DFT results

DFT-PBEsol gives TaNbN2 in Imm2 (+3% biaxial strain in the (001) plane, other dimensions held) a calculated minimum vertical band gap of 0.444 eV.